Calculated properties

According to G0W0@ωB97X-D3(BJ)//ωB97X-D3(BJ), gaseous SiEtCl (name: chloro(ethyl)silicon) has an ionisation energy of occupied level 7, counted from the highest, degenerate levels grouped of 15.7 eV and an ionisation energy of occupied level 8, counted from the highest, degenerate levels grouped of 16.3 eV.
At the r2SCAN with a full core hole level, an O atom (neighbours In at 2.03 Å (which has 5 O), In at 2.07 Å (6 O), In at 2.17 Å (6 O)) in In₂O₃ in the amorphous state (quenched structure 7, no defects, broadening of 1 eV, energy axis shifted so the ZnO peak matches experiment) (remark: such values missed their lab check; a learned potential made the glass) shows a photon energy at which the O K-edge absorption cross section first reaches 0.25 Mb of 531.20 eV, a centre of gravity of the oxygen K-edge X-ray absorption spectrum over 528–548 eV of 538.27 eV, an energy of the 1st of 3 peaks in the oxygen K-edge X-ray absorption spectrum of 533.2 eV, an O K-edge XAS peak position (peak 2 of 3) of 538.5 eV and an O K-edge XANES peak position (peak 3 of 3) of 542.1 eV.
At the DFT (r2SCAN) level, an excess chlorine atom in a-Ta₄N₅ (one structural model, energetically preferred site, distances to Ta: 2.43, 2.57, 2.72, 3.11 Å) (remark: a most stable site has a host atom moved to another place, and a lower one may have been missed; a learned potential made the glass) shows a net Bader charge of the chlorine atom of -0.69 e, an estimated partial volume per Cl atom of 17.0 Å³ and a greatest distance moved by a host atom (one of the nitrogen atoms) of 2.91 Å.
At the DFT (PBEsol) level, a single Mn adatom at a B step (with a triangular microfacet) of Hf(0001) (remark: functionals disagree on its spin) shows a first-neighbor distance to Hf at the foot of the step of 2.35 Å and a magnitude of the Hirshfeld spin moment at the step's foot of 1.60 Bohr magnetons.